Computed values

Q: What does Stillinger-Weber (force field) give for Hg2 S6 Se1 Te1 Zn6 (Imm2) (+1.6% biaxial strain in the (001) plane, other dimensions held)?
A: The total energy per atom referenced to zero strain is 5.972 meV/atom and the average in-plane stress (σxx + σyy)/2 (tensile > 0) is 2.566 GPa.

Q: What does vdW-DF-cx give for As1 S3 Tl3 (R3m) (+1.6% biaxial strain in the (0001) plane, other dimensions held)?
A: The total energy per atom referenced to zero strain is 2.544 meV/atom and the average in-plane stress (σxx + σyy)/2 (tensile > 0) is 0.916 GPa.

Q: What does vdW-DF-C09 give for L12 Pd3Sn (-3% biaxial strain in the (001) plane)?
A: The total energy per atom referenced to zero strain is 21.30 meV/atom and the average in-plane stress (σxx + σyy)/2 (tensile > 0) is -7.866 GPa.

Q: What does MACE-MPA-0 (machine-learned potential) give for Cr1 Pd1 Pt1 Rh1 (P4mm) (-1.5% biaxial strain in the (100) plane)?
A: The total energy per atom referenced to zero strain is 9.066 meV/atom and the average in-plane stress (σxx + σyy)/2 (tensile > 0) is -6.834 GPa.

Task: estimate the rVV10 result for C10 Hg1 Mn2 O10 (P-1) (+4.5% biaxial strain in the (010) plane, other dimensions held).
Answer: total energy per atom referenced to zero strain 4.276 meV/atom and average in-plane stress (σxx + σyy)/2 (tensile > 0) 0.786 GPa

Task: estimate the CHGNet 0.3.0 (machine-learned potential) result for NaAgCdSeS (P3m1) (+3% uniaxial strain along [1-100], other dimensions held).
Answer: total energy per atom referenced to zero strain 1.848 meV/atom and uniaxial normal stress (compression negative) 0.898 GPa

Task: estimate the DFT (LDA) result for Cr1 Ra1 S2 (P4/nmm) (+4.5% biaxial strain in the (001) plane).
Answer: total energy per atom referenced to zero strain 45.58 meV/atom and average in-plane stress (σxx + σyy)/2 (tensile > 0) 6.283 GPa

Q: What does SevenNet-l3i5+D3(BJ) (machine-learned potential) give for C6 Cl4 S4 (P21/c) (+1.2% uniaxial strain along [001]) (remark: doubtful: it relaxed to a cell whose proportions differ from the given one's by over 8%)?
A: The total energy per atom referenced to zero strain is 0.038 meV/atom and the uniaxial normal stress (compression negative) is 0.058 GPa.

Q: What does PET-OMat-S (machine-learned potential) give for In5 Ni1 (I4/mcm) (+0.75% biaxial strain in the (001) plane)?
A: The total energy per atom referenced to zero strain is 0.482 meV/atom and the average in-plane stress (σxx + σyy)/2 (tensile > 0) is 0.422 GPa.

Q: What does DFT-PBEsol give for yttrium pentaphosphide (P21/m) (+3% uniaxial strain along [100], other dimensions held)?
A: The total energy per atom referenced to zero strain is 5.683 meV/atom and the uniaxial normal stress (compression negative) is 3.107 GPa.

Q: What does MACE-MPA-0 (machine-learned potential) give for Au2 Sb2 Sn1 (R-3m) (+1.5% biaxial strain in the (0001) plane)?
A: The total energy per atom referenced to zero strain is 1.345 meV/atom and the average in-plane stress (σxx + σyy)/2 (tensile > 0) is 0.585 GPa.

Task: estimate the MACE-MPA-0 (machine-learned potential) result for Nb1 Rh5 V4 (P4/mmm) (+2.4% uniaxial strain along [100]).
Answer: total energy per atom referenced to zero strain 6.908 meV/atom and uniaxial normal stress (compression negative) 6.207 GPa

Task: estimate the DFT-r2SCAN result for tantalum pentoxide (C2/m) (+2.4% uniaxial strain along [100]).
Answer: total energy per atom referenced to zero strain 0.570 meV/atom and uniaxial normal stress (compression negative) 0.737 GPa

Q: What does DFT-r2SCAN give for AgPtB (P-3m1) (-3% uniaxial strain along [11-20], other dimensions held)?
A: The total energy per atom referenced to zero strain is 7.107 meV/atom and the uniaxial normal stress (compression negative) is -5.788 GPa.

Q: What does DFT (LDA) give for Au1 Fe1 Ga2 Rh4 (P4/mmm) (-3% biaxial strain in the (001) plane)?
A: The total energy per atom referenced to zero strain is 13.27 meV/atom and the average in-plane stress (σxx + σyy)/2 (tensile > 0) is -5.816 GPa.

Task: estimate the PET-OMat-S (machine-learned potential) result for PdNi3Au3In3 (P3m1) (-2.4% biaxial strain in the (0001) plane).
Answer: total energy per atom referenced to zero strain 12.57 meV/atom and average in-plane stress (σxx + σyy)/2 (tensile > 0) -4.717 GPa

Q: What does MEAM (force field) give for Ni3 Ti2 V1 (R-3m) (+2% uniaxial strain along [1-100])?
A: The total energy per atom referenced to zero strain is 3.596 meV/atom and the uniaxial normal stress (compression negative) is 4.127 GPa.

Q: What does PET-OMat-S (machine-learned potential) give for ScSbS (P4/nmm) (+4.5% uniaxial strain along [001])?
A: The total energy per atom referenced to zero strain is 16.43 meV/atom and the uniaxial normal stress (compression negative) is 5.280 GPa.

Task: estimate the DFT-PBEsol result for IGZO (R3m) (+1.5% shear strain between [11-20] and [1-100]).
Answer: total energy per atom referenced to zero strain 0.414 meV/atom and shear component of the stress tensor 0.838 GPa

Task: estimate the MACE-MPA-0 (machine-learned potential) result for PtCoO2 delafossite (-1% uniaxial strain along [1-100]).
Answer: total energy per atom referenced to zero strain 0.481 meV/atom and uniaxial normal stress (compression negative) -1.411 GPa

Q: What does DFT-r2SCAN give for Al2 As5 B1 Ga2 (R3m) (-3.6% uniaxial strain along [0001])?
A: The total energy per atom referenced to zero strain is 14.28 meV/atom and the uniaxial normal stress (compression negative) is -6.005 GPa.

Q: What does SevenNet-0 (machine-learned potential) give for Ir1 O6 Rb1 Sb1 (P312) (+5.4% shear strain between [11-20] and [0001])?
A: The total energy per atom referenced to zero strain is 1.852 meV/atom and the shear component of the stress tensor is 0.602 GPa.

Q: What does MACE-MPA-0 (machine-learned potential) give for Mo8 Nb1 W2 (C2/m) (+1.2% biaxial strain in the (001) plane)?
A: The total energy per atom referenced to zero strain is 5.571 meV/atom and the average in-plane stress (σxx + σyy)/2 (tensile > 0) is 4.589 GPa.

Q: What does DFT-r2SCAN give for Mg2AuInS4 (I-42m) (+2% biaxial strain in the (001) plane)?
A: The total energy per atom referenced to zero strain is 2.946 meV/atom and the average in-plane stress (σxx + σyy)/2 (tensile > 0) is 1.018 GPa.

Q: What does MACE-MPA-0 (machine-learned potential) give for Ag1 Pt6 Sc1 (P4/mmm) (+1.6% biaxial strain in the (001) plane)?
A: The total energy per atom referenced to zero strain is 4.838 meV/atom and the average in-plane stress (σxx + σyy)/2 (tensile > 0) is 2.904 GPa.

Q: What does DFT-PBEsol give for Au2 Cr1 Ni1 (I-4m2) (-3.6% uniaxial strain along [110], other dimensions held) (remark: doubtful)?
A: The total energy per atom referenced to zero strain is 19.94 meV/atom.

Task: estimate the MACE-MPA-0 (machine-learned potential) result for Co1 Fe3 Ni2 Pt2 (Pmmm) (+1.5% uniaxial strain along [100], other dimensions held).
Answer: total energy per atom referenced to zero strain 2.425 meV/atom and uniaxial normal stress (compression negative) 3.998 GPa

Task: estimate the rev-vdW-DF2 result for C1 Cl2 Lu2 (R-3m) (+2% uniaxial strain along [1-100], other dimensions held).
Answer: total energy per atom referenced to zero strain 3.559 meV/atom and uniaxial normal stress (compression negative) 2.976 GPa

Task: estimate the SevenNet-0 (machine-learned potential) result for B3 beryllium sulfide (-0.75% biaxial strain in the (111) plane).
Answer: total energy per atom referenced to zero strain 1.028 meV/atom and average in-plane stress (σxx + σyy)/2 (tensile > 0) -1.534 GPa

Q: What does SOGGA give for Hg2 S3 Te1 Zn2 (R3m) (-1% biaxial strain in the (11-20) plane)?
A: The total energy per atom referenced to zero strain is 1.271 meV/atom and the average in-plane stress (σxx + σyy)/2 (tensile > 0) is -0.868 GPa.

Task: estimate the DFT-PBEsol result for Cd1 O4 Zn3 (P-4m2) (-2.25% biaxial strain in the (001) plane, other dimensions held).
Answer: total energy per atom referenced to zero strain 12.23 meV/atom and average in-plane stress (σxx + σyy)/2 (tensile > 0) -6.797 GPa

Task: estimate the MACE-MPA-0 (machine-learned potential) result for Mo1 Pd4 (I4/m) (+1% biaxial strain in the (001) plane).
Answer: total energy per atom referenced to zero strain 1.773 meV/atom and average in-plane stress (σxx + σyy)/2 (tensile > 0) 1.816 GPa